Simulation summary

| compound | case | theory | remark | result |
|---|---|---|---|---|
| amorphous InGaZnO4 of low density (4.75 g/cm³) | O atom (bonded to 2 In and 1 Ga; 3.87 Å from the defect) at an O vacancy holding one H (charge +1; as H on metal; the missing O was bonded to 2 In and 1 Ga; nearest metals Ga at 1.8 Å, In at 2.3 Å, In at 2.4 Å, Ga at 3.3 Å and Zn at 3.4 Å) | r²SCAN | not checked against measurements; a learned potential made the glass; without the cell's charged background, about 0.2 eV higher per unit of positive charge; with the core hole its sign may differ | initial-state O 1s binding-energy shift (relative to its element's mean in the defect-free film) 0.06 eV; initial-state O 1s binding-energy shift (relative to the same atom without the defect) 0.18 eV |
| amorphous SiO2 with 4.1 OH per nm² | reaction [C4H9O3P]H* + Mo(NtBu)2(NMe2)2 → [C4H9O3P]Mo(NtBu)2(NMe2)* + HNMe2 (Mo(NtBu)2(NMe2)2 = bis(tert-butylimido)bis(dimethylamido)molybdenum) at a full inhibitor layer of butylphosphonic acid (bound by BuPO3H2 + OH* → PC4H10O3* + H2O; 3.4 per nm²), 1.45 nm² cell | HSE06-D3(BJ)//r2SCAN+rVV10 | not checked against measurements; one patch of a glass that a learned potential made; the slab has a lower form | reaction energy (from the separated reactants to the adsorbed products) -0.83 eV; reaction energy (from the separated reactants to the separated products) -0.48 eV |
| amorphous HfO2 with 6.7 OH per nm² | reaction O-H* + SiMe2(tBu)(NMe2) → O-SiMe2(tBu)* + HNMe2 (SiMe2(tBu)(NMe2) = (tert-butyl)(dimethylamino)dimethylsilane), 1.19 nm² cell | HSE06-D3(BJ)//r2SCAN+rVV10 | not checked against measurements; one patch of a glass that a learned potential made | reaction energy (from the separated reactants to the adsorbed products) -1.53 eV; reaction energy (from the separated reactants to the separated products) -1.13 eV; desorption energy of the gaseous product 0.40 eV |
| bare (0001) face of ruthenium | reaction Ru(EtCp)(NC4H4) → Ru(EtCp)* + NC4H4* (Ru(EtCp)(NC4H4) = (ethylcyclopentadienyl)(pyrrolyl)ruthenium), cell footprint 1.01 nm², gas pressure set to 10 Pa | transition-state theory on optB88-vdW//r2SCAN+rVV10 | r2SCAN+rVV10 missed its lab check on sticking probabilities; a higher saddle may lie on the way; crowded by its periodic images; the adsorbed molecule has a nearly broken bond | log10 of the rate constant of the reaction from the adsorbed state in s⁻¹ (250 °C) 6.6 |